DFT results

- gas-phase dissociation SnMe3(GeH3) → SnMe3 + GeH3: PBE0-D3(BJ)//ωB97X-D3(BJ) (remark: not checked against measurements) bond strength (BDE, 0 K) 2.77 eV
- Al2Cu (I4/mcm, no. 140), C-O interstitial pair, θ phase, 96-atom host supercell, pair separation 3.50 Å, 1 common host neighbor, C coordinated by 5 Al and O by 4 Al: RPBE on rescaled r²SCAN geometries (remark: not checked against measurements) binding energy Eb (positive values indicate an attractive interaction) 0.086 eV
- La-doped layered hexagonal AlN (8.33% of cation sites, layers held flat), on a wurtzite-phase (0001) template at -3% epitaxial strain, single quasirandom Al44La4N48 supercell: LDA (remark: not checked against measurements) unit-cell parameter a 3.067 angstrom, c-axis length 5.357 angstrom
- the gas-phase dissociative ionization e⁻ + Pd(O2CH) → Pd + O2CH⁺ (rearranged) + 2 e⁻: ωB97M-V//ωB97X-D3(BJ) (remark: not checked against measurements) reaction threshold energy from thermochemistry at 0 K 10.33 eV
- otherwise H-covered (0001) surface of 4H-SiC, reaction C2H5* → H* + C2H4(g) (β-hydride elimination; the group's β H atom goes to the Si atom that bore the alkyl) at two neighbouring top atoms (Si-C2H5 and Si-H), surface supercell of 0.98 nm²: r²SCAN+rVV10 (remark: not checked against measurements) forward reaction barrier, Ea,fwd 3.76 eV, reverse barrier from the adsorbed products 2.44 eV
- 2H-phase MoTe2 (P63/mmc) with 12.5% substitution of Nb for Mo (dopant density 1.6×10²¹ cm⁻³), bulk layered compound, periodic impurities in the neutral charge state, lattice vectors from r2SCAN+rVV10 before doping, SOC off: HSE06 on r²SCAN+rVV10 geometries (remark: this method missed its lab check) theoretical change in the gap between the host-like VBM and CBM on doping -0.091 eV
- body-centered cubic W, vacancy-assisted diffusion of substitutional silicon on tungsten sites, path: the lowest for long-range travel: GGA-PBEsol (remark: this method missed its lab check) lowest eigenvalue of the saddle-point elastic dipole tensor relative to the orientation-averaged ground state (positive for lattice expansion) -6.0 eV, ΔP2 (ΔP1 ≤ ΔP2 ≤ ΔP3), principal values of the saddle-point elastic dipole minus the orientation-averaged ground-state dipole, positive = expansive 3.1 eV, highest principal value of the activation elastic dipole tensor (saddle point minus orientation-averaged ground state, positive for expansion) 3.1 eV
- (102)-oriented Ni2Si surface (Pnma, no. 62), outer planes as cut: Ni/Si/Si/Si at depths of 0.0/0.2/0.3/0.4 Å, axes: 5.0 × 3.7 × 7.0 Å: r²SCAN+rVV10//rev-vdW-DF2 (remark: not checked against measurements) work function 4.82 eV [observed: Ni2Si (Pnma): work function 4.94 eV]
- polar Pca2₁ phase of Hf0.5Zr0.5O2 with 6.25 cat.% Sc and compensating vacancies on 1.56% of O sites, (111) layer biaxially strained by -1%, one Hf15Zr15Sc2O63 quasirandom cell, no configurational averaging: LDA (remark: not checked against measurements) unit-cell parameter a 5.161 angstrom, unit-cell edge b 4.975 angstrom, c-axis length 5.018 angstrom
- gas-phase DEA reaction FeOCl2 + e⁻ → FeOCl + Cl⁻: ωB97M-V//ωB97X-D3(BJ) (remark: not checked against measurements; the double hybrid and the other functionals disagree; a ground state's spin is unsure) reaction threshold energy from thermochemistry at 0 K -1.40 eV
- Si–O scission (cluster: Si(CH3)2(OH)-OH, model for: low-k OSG, etchant: HF, solvent: water), 3 added explicit waters, c(etchant) = 1 mol/L, along the associative path: LC-ωPBE-D3(BJ)/SMD//B3LYP-D4 (remark: this method missed its lab check) Gibbs free energy barrier at 25 °C (largest rise from the reactants or any preceding minimum) 89.1 kJ/mol, log10 of the per-bond transition state theory rate in s⁻¹ at 25 °C in 1 M etchant -2.8
- gas-phase ion-pair formation e⁻ + OiPr → Me2CO⁺ + H⁻ + e⁻, parent molecule: isopropoxyl radical: B2GP-PLYP-D3(BJ)//ωB97X-D3(BJ) (remark: not checked against measurements) reaction threshold energy from thermochemistry at 0 K 9.50 eV
- the gas-phase ligand exchange Ru(C2H5)Cp(CO)2 + SiH2Cl2 → RuCpCl(CO)2 + SiH2ClCH2CH3: PW6B95-D3(BJ)//ωB97X-D3(BJ) (remark: not checked against measurements; part of the path wasn't followed, so the barrier may be higher) enthalpic barrier at 298 K from infinitely separated reactants along the singlet reaction path 119.0 kJ/mol
- amorphous In-Ga-Zn-O (In:Ga:Zn = 2:1:3), O atom (bonded to 1 In, 2 Ga and 1 Zn; to 2 In, 1 Ga and 1 Zn without the defect; 3.31 Å from the defect) at interstitial H (charge -1; as a hydroxyl; nearest metals Zn at 2.4 Å, Ga at 2.5 Å, In at 2.7 Å, In at 2.7 Å and In at 2.7 Å): HSE06 on r²SCAN geometries (remark: such values missed their lab check; a learned potential made the glass; metals trap two of the electrons, and in HSE06 such forms are almost never as stable as charge +1; includes a lasting rearrangement of the glass) ¹⁷O quadrupole coupling constant (C_Q) 4.25 MHz
- elementary step Al(CH3)2F* + * → Al(CH3)2* + F* on Ru(0001): optB88-vdW//rev-vdW-DF2 (remark: the same calculation in rev-vdW-DF2 missed its lab check; only an estimate, as no saddle converged; a reactant or product has no intact minimum) apparent activation energy relative to the gas-phase reactant -0.65 eV
- Cl + Tc system (two neutral atoms in free space), putative electronic ground state: scalar-relativistic r²SCAN energy spacing of the two most stable electronic configurations identified at an interatomic distance of 1.5 Å 0.28 eV, energy spacing of the two most stable electronic configurations identified at an interatomic distance of 1.6 Å 0.18 eV, energy spacing of the two most stable electronic configurations identified at an interatomic distance of 1.8 Å 0.22 eV, energy spacing of the two most stable electronic configurations identified at an interatomic distance of 2 Å 0.19 eV
- gas-phase reaction TiMe(OMe)3 → Ti(OMe)3 + Me: a collision-limit estimate on PBE0-D3(BJ) (remark: not checked against measurements) log10 of the upper limit to the high-pressure-limit rate constant (s⁻¹) at 200 °C -5.7, log10 of the upper limit to the high-pressure-limit rate constant (s⁻¹) at 300 °C -1.2, log10 of the upper limit to the high-pressure-limit rate constant (s⁻¹) at 400 °C 1.9
- initially bare CoSi2(111), ending in a Si-Co-Si trilayer, after adsorbing 16.4 F per nm², 1.10 nm² cell: r²SCAN+rVV10 (remark: a rebuilt layer, which a real surface needn't reach; from a provisional projection; r2SCAN+rVV10's magnetism here may be an artefact) mean ICOHP in the starting surface of the silicon–cobalt back bonds that remain intact, surface Si subsequently bonded to 3 added F -2.30 eV, final-state average ICOHP of the unbroken back bonds to Co of surface Si atoms having 3 added F neighbours -3.58 eV
- amorphous In-Ga-Zn-O (In:Ga:Zn = 2:2:1), Ga atom (bonded to 5 O; 3.49 Å from the defect) at interstitial H (charge -1; as a hydroxyl; nearest metals In at 2.5 Å, Zn at 2.5 Å, In at 2.9 Å, Zn at 3.0 Å and In at 3.2 Å): LAK on r²SCAN geometries (remark: such values missed their lab check; a learned potential made the glass; metals trap two of the electrons, and in HSE06 such forms are almost never as stable as charge +1; includes a lasting rearrangement of the glass) C_Q (e²qQ/h) of ⁷¹Ga 11.4 MHz
- WOCl on Si-terminated tetragonal WSi2(112): detailed balance with unit sticking on rev-vdW-DF2 (remark: this method missed its lab check on binding energies) base-10 logarithm of the desorption rate constant in s⁻¹ at 200 °C -45.5, base-10 logarithm of the desorption rate constant in s⁻¹ at 300 °C -34.3, base-10 logarithm of the desorption rate constant in s⁻¹ at 400 °C -26.5
- (101) surface of α-cristobalite SiO2 with a single-silanol density of 4.9 nm⁻², surface O atom (bonded to Si, and to V of the adsorbate; 0.1 Å above the adsorbate-free surface's top heavy atom) beside the adsorbed product of the step O-H* + VOCl3 → O-VOCl2* + HCl, 0.61 nm⁻² coverage: PBEsol ΔSCF on r²SCAN+rVV10 geometries (remark: its lab check passed, but had no case like this; the product may have lower forms) O 1s BE (vs. E_vac of the adsorbate-free surface, one-point calibration to experiment) 537.95 eV, ΔEB(O 1s) relative to the substrate line 0.01 eV
- CrB-type NiB: RPBE (remark: not checked against measurements) ρ₀λ product along a (constant mean free path approximation) 14.9 ×10⁻¹⁶ Ω m², ρλ along the b axis at constant λ 11.2 ×10⁻¹⁶ Ω m², ρ₀λ product along c (constant mean free path approximation) 9.15 ×10⁻¹⁶ Ω m², product of bulk resistivity and electron mean free path, averaged over current directions, with constant mean free path 11.3 ×10⁻¹⁶ Ω m²
- Si(100)-(2×1) with H-Si-Si-H surface dimers (one H per dimer atom), reaction Si-H* + HfCp(OMe)3 → Si-OMe* + HfH(C5H5)(OMe)2 (HfCp(OMe)3 = (cyclopentadienyl)trimethoxohafnium), 1.18 nm² slab cell, gas phase at 10 Pa: transition-state theory on optB88-vdW//r²SCAN+rVV10 (remark: r2SCAN+rVV10 missed its lab check on sticking probabilities; the saddle covers only part of the step) log10 of the net turnover frequency in s⁻¹ at 150 °C, neglecting competing reactions -4.5, log10 of the net turnover frequency in s⁻¹ at 250 °C, neglecting competing reactions -4.4, log10 of the net turnover frequency in s⁻¹ at 350 °C, neglecting competing reactions -4.3, log10 of the net turnover frequency in s⁻¹ at 450 °C, neglecting competing reactions -4.2
- SnIrZr (P-62m, no. 189), at the r2SCAN equilibrium geometry: HSE06 areal ballistic conductance for transport normal to the (0001) plane 0.359 ×10¹⁵ S/m², areal ballistic conductance for transport normal to the (10-10) plane 0.0376 ×10¹⁵ S/m², areal ballistic conductance for transport normal to the (11-20) plane 0.0380 ×10¹⁵ S/m², areal ballistic conductance for transport normal to the (10-11) plane 0.310 ×10¹⁵ S/m²